First-principles data

Task: estimate the rev-vdW-DF2 result for cyclo[CH(SiCl2)CHCHCHCH]* → cyclo[CH(SiCl)CHCHCHCH]* + Cl* on the Si-terminated (111) surface of CoSi2.
Answer: d_TS(Si-Cl), breaking bond 2.74 Å, magnitude of the imaginary frequency at the transition state in the rigid-slab approximation 99 1/cm, net adsorbate charge at the transition state from Bader analysis -1.39 e and zero-point energy correction to the forward activation energy -0.03 eV

Q: What does rev-vdW-DF2 give for CNH2(ads) on TaSi2(10-12) with Si termination (remark: this method missed its lab check; the surface itself rearranges)?
A: The reaction energy to form it from the gases CH4, NH3 and H2 is 1.12 eV.